{"compound": "Na2Y2B2TeO10", "space_group": "P21/c", "method": "r2SCAN", "mean atoms-in-molecules (AIM) basin volume for Na [Å³]": 8.8, "mean atoms-in-molecules (AIM) basin volume for Y [Å³]": 12.3, "mean atoms-in-molecules (AIM) basin volume for B [Å³]": 1.5, "mean atoms-in-molecules (AIM) basin volume for Te [Å³]": 8.4, "mean atoms-in-molecules (AIM) basin volume for O [Å³]": 15.1}
{"compound": "Cs2W2O7 (cesium tungsten oxide)", "space_group": "P21/c, monoclinic", "method": "r2SCAN", "formation energy [eV per atom]": -2.38}
{"compound": "Sr2AuNpS5 (strontium gold neptunium sulfide)", "space_group": "Cmc21, orthorhombic", "method": "r2SCAN", "Au 5d PDOS per atom integrated over occupied states": 9.4, "occupied Au 5d band center relative to the Fermi level [eV]": -3.96, "Np 6d PDOS per atom integrated over occupied states": 2.3, "Np 5f PDOS per atom integrated over occupied states": 3.9, "occupied Np 5f band center relative to the Fermi level [eV]": -0.91, "S 3p PDOS per atom integrated over occupied states": 4.8}
{"compound": "BaYCuCoO5", "space_group": "P4mm, tetragonal", "method": "HSE06", "magnitude of the largest Co magnetic moment within atomic spheres [Bohr magnetons]": 2.81, "magnitude of the largest Cu magnetic moment within atomic spheres [Bohr magnetons]": 0.68, "magnitude of the largest O magnetic moment within atomic spheres [Bohr magnetons]": 0.32}